Crystal  Symmetry  Case  experimental value  Theory  Remark  Result
La₂AuAl₆Ge₄  R3̄m, rhombohedral  (101̄1) slab, 3.7 Å film  -  r2SCAN+SOC  -  work function Φ 4.22 eV
BeHgZn2Te4  I-4  Ga substituting for Zn (site 2 of 2), 1 in 10  -  HSE06  -  substitutional energy 1.44 eV
wurtzite-stannite MgCu₂SiSe₄  -  Ag_Cu defect, 1 in 8  -  PBEsol  -  calculated largest spacing between adjacent energy levels near the Fermi level 0.830 eV; calculated gap between the highest occupied and lowest unoccupied levels 0.830 eV
Mg₂Ge₂SbAs₃  C2, monoclinic  -  -  r2SCAN  -  atomic volume 26.2 Å³ per atom
mercury(II) molybdate  C2/c, monoclinic  neutral Mo_Hg defect, 24-atom cell  -  DD-RSH-CAM  doubtful  calculated largest spacing between adjacent energy levels near the Fermi level 1.270 eV
Sn₂Si₅C₆Ge  Cm, monoclinic  Ga_Si defect (site 2 of 5), 20% Ga  -  LDA  -  electronic density of states near the Fermi level (within about 0.4 eV) 0.160 states/eV per atom
SrAuP  Cmc2₁, orthorhombic  (010) slab, 11.5 Å film  -  HSE06  -  ionisation energy 4.27 eV
CaRh₂Ge₂  P4/nmm, tetragonal  neutral V_Rh defect (5-fold site), 30-atom cell, from the pure elements  -  SG4  doubtful: it includes the strain energy of another functional's geometry  E_f 1.39 eV
Co₃Cu₂Al₈  Cmmm, orthorhombic  -  -  r2SCAN  -  electronic density of states near the Fermi level (within about 0.4 eV) 0.352 states/eV per atom
Bi₃Sb₂Se  C2/m, monoclinic  -  -  r2SCAN  -  electronic density of states near the Fermi level (within about 0.4 eV) 0.475 states/eV per atom; arithmetic mean of the Voigt and Reuss shear moduli 16.23 GPa; E_Hill 44.48 GPa; ν (Hill average) 0.370; longitudinal wave velocity of the polycrystalline aggregate 3.042 km/s; polycrystalline transverse sound velocity 1.382 km/s
Sr₂CaWO₆  P2₁/c, monoclinic  S_O defect (site 1 of 3), 1 in 24  -  HSE06  -  lattice parameter a 5.875 Å; cell length b 5.932 Å; unit cell dimension c 10.12 Å; avg. dopant–NN distance 2.408 Å; ΔV/V (per-atom volumes) 3.280 %
SnGe₄Se₄Te  R3m, rhombohedral  (112̄0) slab, 4.0 Å film  -  r2SCAN  -  surface energy per unit area 0.20 J/m2
Sr2AgCu3As4  C222  Au substituting for Cu (4-fold site), 1 in 9  -  LDA  doubtful: it includes the strain energy of another functional's geometry  substitutional energy -0.18 eV
VIr₂Al₈  Immm, orthorhombic  -  -  TM  -  electronic density of states near the Fermi level (within about 0.4 eV) 0.203 states/eV per atom
NiRhF₆  R3̄, rhombohedral  (101̄0) slab, 4.3 Å film  -  HSE12s  -  calculated band gap Eg 0.39 eV
wurtzite beryllium oxide  -  P_O defect, 2.78% P  -  r2SCAN  -  M_tot per cell 1 μB; maximum local spin moment 0.298 μB
Ga₅P₄As  I4̄m2, tetragonal  -  -  PBEsol  -  direction-averaged hole mass mh (harmonic mean) 0.184 m0; arithmetic mean of the Voigt and Reuss shear moduli 51.06 GPa; E_Hill 126.6 GPa; elastic tensor component C11 157.7 GPa; elastic tensor component C12 27.95 GPa
Cs2TiF4Cl2  C2/m  (010) surface, 6.9 Å film  -  HISS+SOC  -  ionisation energy 8.56 eV
In₃Si₃PTe₈  P1, triclinic  middle pair  -  r2SCAN+D3(BJ)  -  minimum P–P separation 4.244 Å
Ti3MoCo2Si3  Amm2  (010) surface, 16.1 Å film  -  PBEsol  -  surface energy per unit area 2.85 J/m2
ScNi2Cu4  I4/mmm  -  -  PET-OMat-S (machine-learned potential)  without LO-TO splitting  highest Γ-point phonon frequency 312 cm⁻¹
chalcopyrite CuAlSe2  I-42d  Ir substituting for Cu, 1 in 10  -  TM  -  M_tot per cell 2 μB; maximum local spin moment 1.120 μB
manganese telluride  I4̄m2, tetragonal  -  MnTe (NiAs type, P63/mmc): ordered moment = 5 μB (for Mn)  vdW-DF-C09  -  maximum local spin moment 4.141 μB
VCoAs  Pnma, orthorhombic  (001) slab, 10.3 Å film  -  PBEsol+SOC  -  work function Φ 4.31 eV